Calculated properties

Calculations on Zr3NbTi2Ge4 (zirconium niobium titanium germanide) in Amm2 with MS1 (remark: doubtful: it includes the strain energy of another functional's geometry) yield an energy of mixing from Zr2TiGe2 and Nb2TiGe2 in the P4/mbm structure of 6.716 meV/atom.